First-principles data

| Compound | Space group | System | Theory | Remark | Result |
|---|---|---|---|---|---|
| clean monoclinic ZrO2(-111) surface | - | C atom (bonded to 2 C and N) of intact adsorbed aniline, surface coverage 0.75 nm⁻² | PBEsol ΔSCF on r²SCAN+rVV10 geometries | its lab check passed, but had no case like this | E_B(C 1s) (adsorbate-free surface E_vac = 0, calibrated to one experimental line) 291.25 eV |
| Si-N bond breaking in silicon nitride (modeled by the cluster Si(OH)3-NHSiH3) by an aqueous F⁻/NH4⁺ etchant | - | 1 M pre-complexed etchant, +3 explicit H2O, associative route | LC-ωPBE-D3(BJ)/SMD//B3LYP-D4 | this method missed its lab check; ωB97M-V's Si-N barriers are far below those from measured etch rates | maximum Gibbs energy rise from the reactants or any minimum to a later transition state at 25 °C 43.4 kJ/mol; log10 of the per-bond transition state theory rate in s⁻¹ at 25 °C with 1 M preformed etchant complex 5.2 |
| amorphous 2:1:1 indium-gallium-zinc oxide | - | O atom (bonded to 2 In and 1 Ga at 1.82 to 2.17 Å) (the higher in coupling of 2 such), no defects, quench #5 | DFT (r2SCAN) | such values missed their lab check; a learned potential made the glass | ¹⁷O C_Q 4.93 MHz; quadrupolar asymmetry parameter η_Q 0.48 |
| gaseous ZrCl3(NEtMe) | - | name: trichloro(ethylmethylamido)zirconium | binary-encounter-Bethe (BEB) theory on Hartree-Fock orbitals with an ωB97M-V threshold | not checked against measurements; Hartree-Fock's electronic state may differ from DFT's | maximum total electron-impact ionization cross section 22.3 Å²; energy of the electron-impact ionisation cross-section maximum 75 eV |
| GaN (P63mc) with Te on 2.78% of the N sites (1.2×10²¹ cm⁻³) | - | periodic array of neutral dopants, at the undoped r2SCAN lattice, no spin-orbit coupling | DFT (r2SCAN) | not checked against measurements; the valence band edge is ill-defined | ΔE on doping of the lowest split VBM level -0.236 eV; lowest-sublevel spectral weight of the split valence band edge E_v 44 %; doping-induced shift of the second-lowest sublevel of the split valence band edge 0.279 eV; spectral weight of the second-lowest sublevel of the split valence band edge 49 % |
| Ir(001)/P4mm-KNbO3(001)/Ir(001) junction in short circuit | - | 17 cation planes thick, ending in NbO2, fcc Ir strained to fit the film, abrupt single-domain model | LDA on r²SCAN+rVV10 geometries | not checked against measurements; sensitive to the k-mesh; carriers spilled into the film in r2SCAN+rVV10, so barriers and fields reflect a pinned band edge, not the interface | electric field in the film perpendicular to the interfaces (positive in the polarisation direction) -2.0 MV/cm |
| the aqueous oxidation of the Si-Si bond of SiH(OH)2-SiH3 (a cluster model of silicon) by peracetic acid | - | 3 further explicit waters, etchant at 1 mol/L, multistep oxidation | r²SCAN-D4/SMD//B3LYP-D4 | this method missed its lab check; in ωB97M-V/SMD it lies below a neighboring minimum, so is no barrier from that side | ΔG‡(TS1) vs. separated reactants (Si–O formation + H transfer, 25 °C) 48.4 kJ/mol |
| wurtzite zinc oxide | P6_3mc | La_Zn, charge +1, defect conc. 1E20 cm-3, w/o free-carrier scattering | PBEsol (partly with r²SCAN force constants) + T-matrix and Boltzmann transport | the same calculation in r2SCAN missed its lab check on dopants that give free carriers | average phonon-defect relaxation rate 1/τ at 1.5 THz, mass mismatch only 2.3 ns⁻¹; average phonon-defect relaxation rate 1/τ at 2 THz, mass mismatch only 16 ns⁻¹; average phonon-defect relaxation rate 1/τ at 3 THz, mass mismatch only 24 ns⁻¹; average phonon-defect relaxation rate 1/τ at 4 THz, mass mismatch only 18 ns⁻¹ |
| gaseous Al(iPr-amd)I2 | - | iPr-amd: N,N'-diisopropylacetamidinate | PBE0-D3(BJ) | - | static dipole moment 6.42 D; HOMO energy -6.72 eV; calculated H-L gap 6.11 eV; E_ZPE 650.1 kJ/mol; molar entropy in the standard state at 298 K 584 J/(mol K) |
| gas-phase EI fragmentation InH3(AsH3) + e⁻ → [InH2(AsH3)]⁺ + H + 2e⁻ | - | - | r²SCAN-D4//ωB97X-D3(BJ) | not checked against measurements | thermochemical threshold at 0 K 8.96 eV |
| electron-impact ion-pair formation from gas-phase HfH2F giving HfH2⁺ and F⁻ | - | - | r²SCAN-D4//ωB97X-D3(BJ) | not checked against measurements; a structure keeps a stray imaginary mode | thermochemical threshold at 0 K 10.97 eV |
| underdense amorphous InGaZnO4 of density 5.53 g/cm³ | - | Zn atom (bonded to 4 O; 2.99 Å from the defect) at an O vacancy holding one H (charge +1; as H on metal; the missing O was bonded to 2 In and 1 Zn; nearest metals In at 1.9 Å, In at 2.0 Å, In at 3.2 Å, Zn at 3.4 Å and In at 3.4 Å) | DFT (r2SCAN) | such values missed their lab check; a learned potential made the glass; includes a lasting rearrangement of the glass | QCC C_Q for Zn-67 -13.1 MHz; quadrupolar asymmetry parameter η_Q 0.60 |